DFT results

| crystal | space group | case | functional | remark | result |
|---|---|---|---|---|---|
| CuPt-ordered Ga2AsSb | R3m | neutral Sb-on-As antisite, 28-atom cell | PBE | doubtful | density of states within about 0.4 eV of the Fermi level 0.030 states/eV per atom |
| L12 MnPt3 | Pm-3m | (111) surface, thickness t = 4.5 Å | r2SCAN | doubtful | magnetic moment 1.30 μB/atom |